Calculated properties

Br1 Ca4 Cl1 H6 (space group C2/m, no. 12), +3% axial strain in the [010] direction by AM05 → orientationally averaged effective hole mass (harmonic average) 0.212 mₑ
YHCl2 (space group P63/mmc), +1% uniaxial strain along [1-100] by LDA (VWN) → orientationally averaged effective hole mass (harmonic average) 1.905 mₑ
C9H8ClNO3 (space group P-1, no. 2), at a pressure of 3 GPa by LDA (remark: doubtful) → orientationally averaged effective hole mass (harmonic average) 4.237 mₑ
K2TlPO4 (space group Imm2), -1.5% biaxial strain in the (001) plane by HLE17 (remark: doubtful) → orientationally averaged effective hole mass (harmonic average) 1.582 mₑ
Cd5SSeTe3 (space group Cm) by PBEsol → orientationally averaged effective hole mass (harmonic average) 0.402 mₑ
Al3 Ca3 Ge2 Nb1 O14 (space group P321, no. 150) by r²SCAN (remark: doubtful) → orientationally averaged effective hole mass (harmonic average) 2.531 mₑ
strontium peroxide (space group I4/mmm, no. 139) by MVS (remark: doubtful) → orientationally averaged effective hole mass (harmonic average) 2.416 mₑ
CuAg3Hg2Si2S8 (space group P1), at 1 GPa by PBEsol → orientationally averaged effective hole mass (harmonic average) 0.502 mₑ
Br1 F1 Pb1 (space group Cmcm, no. 63) by rVV10 (remark: doubtful) → orientationally averaged effective hole mass (harmonic average) 0.547 mₑ
N1 O2 Y1 Zr1 (space group I2_12_12_1, no. 24), at a pressure of 4 GPa by PBEsol → orientationally averaged effective hole mass (harmonic average) 1.034 mₑ
SnHf2S2Se4 (space group P3m1) by LDA (remark: doubtful: the gap is so narrow that the bands may be inverted) → orientationally averaged effective hole mass (harmonic average) 0.250 mₑ
C4H20Cl6Ir2O6 (space group P-1), -3% uniaxial strain along [100] by rVV10 (remark: doubtful) → orientationally averaged effective hole mass (harmonic average) 7.502 mₑ
C6H3Cl3 (space group C2/c, no. 15), -2.4% (001) biaxial strain, out-of-plane dimension fixed by rVV10 → orientationally averaged effective hole mass (harmonic average) 1.654 mₑ, strain energy 2.060 meV atom⁻¹, half-trace of the in-plane stress tensor (compression negative) -1.102 GPa
Li2GeI4 (space group I4/mmm) by BEEF-vdW → orientationally averaged effective hole mass (harmonic average) 0.944 mₑ
Ge9C (space group I-4) by AM05 (remark: doubtful: the gap is so narrow that the bands may be inverted) → orientationally averaged effective hole mass (harmonic average) 0.049 mₑ
C6H6S6 (space group P2_1/c, no. 14), +1.6% axial strain in the [010] direction by r2SCAN+D3(BJ) → orientationally averaged effective hole mass (harmonic average) 3.720 mₑ
C28H14O6 (space group P21/c), at 2 GPa by r²SCAN → orientationally averaged effective hole mass (harmonic average) 2.152 mₑ
indium copper sulfide InCuS2 (space group R-3m, no. 166) by LDA (remark: doubtful) → orientationally averaged effective hole mass (harmonic average) 0.671 mₑ; vs measured: InCuS2 (roquesite, I-42d): hole mass = 1.3 m_e (Hall effect)
Al1 C3 Ge2 N1 Si1 (space group Pm, no. 6) by PBEsol → orientationally averaged effective hole mass (harmonic average) 0.566 mₑ
C26H16O2 (space group P21/c), at 1 GPa by r2SCAN+D3(BJ) → orientationally averaged effective hole mass (harmonic average) 1.608 mₑ
ordered ZnS0.25Se0.5Te0.25 (space group I-42m, no. 121) by SCAN+rVV10 → orientationally averaged effective hole mass (harmonic average) 0.328 mₑ
lanthanum bismuth copper oxide LaBiCu2O4 (space group P-3m1, no. 164) by r²SCAN → orientationally averaged effective hole mass (harmonic average) 2.317 mₑ, G_VRH 23.06 GPa, Hill-averaged Young's modulus 64.65 GPa, elastic modulus C11 154.1 GPa, elastic modulus C12 71.77 GPa
C5H4N2S2 (space group P2_1/m, no. 11) by rVV10 (remark: doubtful) → orientationally averaged effective hole mass (harmonic average) 3.514 mₑ
Cs1 H1 I2 (space group I4/mcm, no. 140), -1.5% [100] uniaxial strain, lateral dimensions fixed by PBEsol → orientationally averaged effective hole mass (harmonic average) 0.935 mₑ, strain energy 0.452 meV atom⁻¹, stress along the uniaxial loading direction (positive for tension) -0.243 GPa
Cd1 Cs2 Ge1 O4 (space group I-4, no. 82) by LDA (remark: doubtful) → orientationally averaged effective hole mass (harmonic average) 2.573 mₑ
Cd3 S2 Se4 Zn3 (space group Pm, no. 6), +0.8% equibiaxial strain in (001) by r²SCAN → orientationally averaged effective hole mass (harmonic average) 0.340 mₑ, strain energy 0.894 meV atom⁻¹, half-trace of the in-plane stress tensor (compression negative) 0.849 GPa
ordered SnTe0.25S1.75 (space group P3m1, no. 156), -1.5% equibiaxial strain in (0001) by r2SCAN-L → orientationally averaged effective hole mass (harmonic average) 0.540 mₑ
C1 In1 O1 Y1 (space group P6_3mc, no. 186) by revTPSS → orientationally averaged effective hole mass (harmonic average) 0.490 mₑ, median of the energy distribution of optical transitions 4.380 eV
As1 Cs1 Na2 O4 (space group I-42m, no. 121) by HSE06 (remark: doubtful) → orientationally averaged effective hole mass (harmonic average) 1.871 mₑ
beryllium cadmium sulfide BeCd4S5 (space group I-4, no. 82), +2.25% equibiaxial strain in (001) by GLLB-SC → orientationally averaged effective hole mass (harmonic average) 0.483 mₑ
C9H9ClN2O2 (space group P-1, no. 2), +2.4% (001) biaxial strain, out-of-plane dimension fixed by r2SCAN+D3(BJ)-ATM → orientationally averaged effective hole mass (harmonic average) 2.865 mₑ, strain energy 0.833 meV atom⁻¹, half-trace of the in-plane stress tensor (compression negative) 0.525 GPa
Ag1 Al1 Ge1 O4 (space group I-4, no. 82), -2.4% equibiaxial strain in (001) by SCAN → orientationally averaged effective hole mass (harmonic average) 3.240 mₑ